DFT results

At the HSE06 level, the (110) surface of TaWMo2 (space group P4/mmm) (9.0 Å film) shows a density of states within about 0.2 eV of the Fermi level of 0.594 states/eV per atom.
According to PBEsol, the Fe₄Pt₂Pd₃ (100) surface (space group C2/m) (4.0 Å film) has a density of states within about 0.2 eV of the Fermi level of 1.073 states/eV per atom, a spin polarisation near the Fermi level of -63.19 % and a largest spin moment on one atom of 3.248 μB.
At the r²SCAN level, the PtSn₄ (101) surface (space group P4/nbm) (8.5 Å film) shows a density of states within about 0.2 eV of the Fermi level of 0.319 states/eV per atom.
According to PBEsol, a (10-11) film of iron monostannide (about 8 Å thick, with In for the outermost Sn) has a density of states within about 0.2 eV of the Fermi level of 0.997 states/eV per atom, a spin polarisation near the Fermi level of -28.10 % and a largest spin moment on one atom of 2.378 μB.
According to vdW-DF3-opt1, a (010) film of WSi₂C₃ (about 14 Å thick (on the ordered crystal's own axes), with Sn for the outermost C) has a density of states within about 0.2 eV of the Fermi level of 0.356 states/eV per atom.
According to r2SCAN+rVV10, the Ti₂CoNiSi₂ (010) surface (space group Pmc2₁) (13.8 Å film) has a density of states within about 0.2 eV of the Fermi level of 0.727 states/eV per atom.
At the SCAN+rVV10 level, the (110) surface of ScZrZn2 (space group P4/mmm) (11.5 Å film) shows a density of states within about 0.2 eV of the Fermi level of 0.784 states/eV per atom.
At the mBEEF level, RhPt₅Pd₄ (space group P4/mmm) shows a density of states within about 0.2 eV of the Fermi level of 1.725 states/eV per atom.
According to rev-vdW-DF2, the BaMgAg (001) surface (space group Pnma) (4.5 Å film) has a density of states within about 0.2 eV of the Fermi level of 0.793 states/eV per atom.
According to PBEsol, the IrCo₂NiGa₄ (112̄0) surface (space group R3̄m) (6.2 Å film) has a density of states within about 0.2 eV of the Fermi level of 0.626 states/eV per atom, a spin polarisation near the Fermi level of 2.83 % and a largest spin moment on one atom of 0.400 μB.
According to LDA, the (110) surface of Hf2RuZn (space group P4/mmm) (13.6 Å film) has a density of states within about 0.2 eV of the Fermi level of 0.530 states/eV per atom.
At the HSE06 level, the Nb₂Mo₃Si₁₀ (001) surface (space group Fmmm) (11.4 Å film) shows a density of states within about 0.2 eV of the Fermi level of 0.267 states/eV per atom.